1. Ta₂CTe₂ (R3̄m, no. 166): r²SCAN+D3(BJ) volume 20 Å³/atom
2. Nb₂Mo₃ (I4/mmm, no. 139): N12 volume 16 Å³/atom
3. BaSnS₃ (C2/m, no. 12): r²SCAN volume 26 Å³/atom
4. AgCu₂Sn (I4̄m2, no. 119): PET-OMat-S (machine-learned potential) volume 16 Å³/atom
5. Cd₂SeTe (P3m1, no. 156): PET-MAD-S 1.6 (machine-learned potential) volume 32 Å³/atom
6. Sn₂ZrS₃Te₃ (P3m1, no. 156): rVV10 volume 28 Å³/atom
7. Ba2TlAlO5 (Imma): GGA-PBEsol volume 16 Å³/atom
8. Ca₂VN₃ (C2/c, no. 15): PET-OMat-S+D3(BJ) (machine-learned potential) volume 14 Å³/atom
9. Ca₃CuSn₂ (P4/mmm, no. 123): r²SCAN+SOC volume 26 Å³/atom
10. BiGaF6 (R-3): GGA-PBEsol (remark: doubtful) volume 15 Å³/atom
11. Nb₄Pd (Fmmm, no. 69): HSE volume 17 Å³/atom
12. PtPbSeTe (Pmn2₁, no. 31): optB88-vdW volume 27 Å³/atom
13. Mg₄ZnCd₃Hg₄ (P4̄3m, no. 215): GGA-PBEsol volume 23 Å³/atom
14. Pb₃Zn₃Se₅Te (P3m1, no. 156): B3PW91 volume 32 Å³/atom
15. TaAl (P-6m2): HSE12s+SOC volume 17 Å³/atom
16. Ni₅Ag (P4/mmm, no. 123): r²SCAN volume 12 Å³/atom